* C2CeCl2Y (#8): r2SCAN+rVV10 magnetic moment per atom 0.15 μ_B/atom
* BaSr3Ni (Pmn21): r2SCAN+rVV10 magnetic moment per atom 0.07 μ_B/atom
* intermetallic BaSrPtAl (#160): r2SCAN+rVV10 magnetic moment per atom 0.17 μ_B/atom
* CrNbSe5 (P21/m): r2SCAN+rVV10 magnetic moment per atom 0.41 μ_B/atom
* Cu4NiGe2S7 (C2): r2SCAN magnetic moment per atom 0.00 μ_B/atom
* cobalt indium tin oxide (CoIn2SnO6) (#146): r2SCAN magnetic moment per atom 0.00 μ_B/atom
* alpha-Gd2Mo3O12: r2SCAN magnetic moment per atom 0.82 μ_B/atom
* europium platinum silicide (EuPt2Si2) (#129): r2SCAN magnetic moment per atom 0.00 μ_B/atom
* NbSe2 (P63/mmc): r2SCAN+rVV10 magnetic moment per atom 0.00 μ_B/atom
* BaMo2O14P3 (#9): r2SCAN+U magnetic moment per atom 0.05 μ_B/atom
* As2BiMnO8 (#44): r2SCAN magnetic moment per atom 0.00 μ_B/atom
* FO5V3 (#31): r2SCAN+U magnetic moment per atom 0.44 μ_B/atom
* lanthanum nickel platinum oxide (La2NiPtO6) (#14): r2SCAN+U magnetic moment per atom 0.00 μ_B/atom
* As2Cs2O6Pu (#12): r2SCAN+rVV10 magnetic moment per atom 0.00 μ_B/atom
* gadolinium molybdenum oxide (Gd2MoO6) (#15): r2SCAN magnetic moment per atom 0.00 μ_B/atom
* AgP2S6V (#13): r2SCAN+rVV10 magnetic moment per atom 0.00 μ_B/atom
* intermetallic Ba6Pd2Ga (#69): r2SCAN+rVV10 magnetic moment per atom 0.00 μ_B/atom
* nickel platinum oxide (NiPt2O6) (#162): r2SCAN magnetic moment per atom 0.44 μ_B/atom
* F5OTi2 (#139): r2SCAN magnetic moment per atom 0.12 μ_B/atom
* zinc chromium oxide (ZnCr2O4) (#227): r2SCAN+U magnetic moment per atom 0.00 μ_B/atom
* manganese indium oxide (MnInO3) (#194): r2SCAN+U magnetic moment per atom 0.00 μ_B/atom
* VMoTe4 (Cm): r2SCAN+rVV10 magnetic moment per atom 0.00 μ_B/atom
* orthorhombic SnTi3: r2SCAN magnetic moment per atom 0.00 μ_B/atom
* copper magnesium oxide (CuMg4O5) (#12): r2SCAN magnetic moment per atom 0.00 μ_B/atom
* ordered Ta0.5Nb0.5S2 (#6): r2SCAN+rVV10 magnetic moment per atom 0.00 μ_B/atom
* intermetallic Ta5MnRu4 (#123): r2SCAN magnetic moment per atom 0.00 μ_B/atom
* double perovskite BaLaMn2O6: r2SCAN magnetic moment per atom 0.70 μ_B/atom [experiment: saturation moment per atom 0.6 μB (A-site ordered perovskite, tetragonal, in 5 T field, magnetization)]
* BaVOF4 (Fdd2): r2SCAN+U magnetic moment per atom 0.14 μ_B/atom
* LuCu2O4 (C2/c): r2SCAN magnetic moment per atom 0.00 μ_B/atom
* Cu3Fe4V6O24 (P1): r2SCAN+U magnetic moment per atom 0.03 μ_B/atom
* cobalt tungsten chloride (CoW2Cl10) (#9): r2SCAN+U+rVV10 magnetic moment per atom 0.08 μ_B/atom
* strontium silver nitride (Sr6AgN) (#12): r2SCAN+rVV10 magnetic moment per atom 0.08 μ_B/atom